Computed values

Compound & Symmetry & System & Theory & Ionization energy [eV] \\
\hline
La$_{5}$CuTi$_{2}$O$_{7}$S$_{5}$ & Pnma, #62 & (100) face, S termination above O, from the bulk band edges & HSE06 hybrid DFT & 5.3 \\